Calculated properties

## InGaZnO$_{4}$ in non-crystalline form, one He atom, at one cell's lowest site, centred 2.2 Å from the nearest atom of the undisturbed glass, closest contact He to O 2.32 Å
r²SCAN on r²SCAN+rVV10 geometries results
remark: not checked against measurements; a learned potential made the glass
solution energy (relative to the free gas, negative if bound): 0.40 eV

## Rh (space group Fm$\bar{3}$m), Ar bound to a monovacancy, Ar next to 12 Rh, including the vacancy's formation, Ar taken from Ar gas
PBEsol on rescaled r²SCAN geometries results
remark: not checked against measurements
solution energy without ZPE correction: 7.24 eV
energy of dissolution (r2SCAN ZPVE included): 7.27 eV

## interstitial Mg in amorphous In$_{2}$O$_{3}$, charge +2, Fermi level at mid-gap, mean over cells' lowest sites
DD-PBE0 on r²SCAN geometries results
remark: not checked against measurements; a learned potential made the glass
insertion energy relative to an isolated Mg atom: -7.18 eV

## organosilicate glass (SiCOH) with CH3/Si = 2/3 (Si$_{27}$C$_{18}$O$_{45}$H$_{54}$ model), one triplet O2 molecule, at one cell's lowest site, centred 3.13 Å from the nearest atom of the undisturbed glass, closest contact O to H 2.70 Å
rev-vdW-DF2 on r²SCAN+rVV10 geometries results
remark: not checked against measurements; the glass is a bond-switching model; the search can miss sites where the gas takes an electron or reacts
solution energy (relative to the free gas, negative if bound): -0.25 eV

## Al$_{3}$Sc intermetallic (space group Pm$\bar{3}$m), bound P–vacancy pair, with the vacancy on the Sc site,, P next to 8 Al and 1 Sc, including the vacancy's formation, P taken from PH3 with release of H2, removed Sc referred to the pure element
DFT (r2SCAN) results
remark: not checked against measurements
solution energy without ZPE correction: 3.04 eV
ZPE-corrected solution energy: 2.85 eV

## TaC (space group Fm-3m), F trapped at a vacancy of C, F next to 6 Ta and 12 C, including the vacancy's formation, F taken from F2 gas, removed C referred to the pure element
r²SCAN+rVV10 on rescaled r²SCAN geometries results
remark: not checked against measurements
solution energy without ZPE correction: -1.70 eV
energy of dissolution (r2SCAN ZPVE included): -1.70 eV

## extra Sb atom in organosilicate glass (SiCOH), CH$_{2}$ bridge fraction 25%, charge -1, Fermi level at mid-gap, mean over cells' lowest sites
HSE06 on r²SCAN geometries results
remark: not checked against measurements; the glass is a bond-switching model
insertion energy relative to an isolated Sb atom: 1.24 eV

## extra Al atom in fluorosilicate glass (SiOF) with 7% F, charge +3, Fermi level at mid-gap, mean over cells' lowest sites
DD-PBE0 on r²SCAN geometries results
remark: not checked against measurements; the glass is a bond-switching model
insertion energy relative to an isolated Al atom: -0.91 eV

## a-SiN:H ([H] = 20 at.%, cell composition Si$_{44}$N$_{62}$H$_{26}$), one CO2 molecule, at one cell's lowest site, centred 2.26 Å from the nearest atom of the undisturbed glass, closest contact O to H 2.23 Å
r²SCAN+rVV10 results
remark: not checked against measurements; the glass is a bond-switching model; for the intact gas, which may also react with the glass
solution energy (relative to the free gas, negative if bound): -0.66 eV
E$_{sol}$(with ZPE) − E$_{sol}$(without ZPE): 0.02 eV

## palladium silicide Pd$_{2}$Si (space group P$\bar{6}$2m), bound N–vacancy pair, with the vacancy on the Si site,, the lowest of the inequivalent Si sites, N next to 1 Si and 3 Pd, host Si displaced off the lattice sites, including the vacancy's formation, N taken from N2 gas, removed Si referred to the pure element
r²SCAN+rVV10 on rescaled r²SCAN geometries results
remark: not checked against measurements; the whole cell distorts, so it may depend much on the cell's size
solution energy without ZPE correction: 3.73 eV
energy of dissolution (r2SCAN ZPVE included): 3.73 eV

## MoSi2 (space group I4/mmm), Ni on Mo's site
PBEsol on r²SCAN geometries results
remark: not checked against measurements; may not be converged with the cell's size
heat of solution of nickel (references: bulk Ni and bulk Mo): 2.12 eV

## interstitial Ca in amorphous Si$_{4}$O$_{5}$N$_{2}$, charge +2, Fermi level at mid-gap, mean over cells' lowest sites
HSE06 on r²SCAN geometries results
remark: not checked against measurements; a learned potential made the glass
insertion energy relative to an isolated Ca atom: -3.51 eV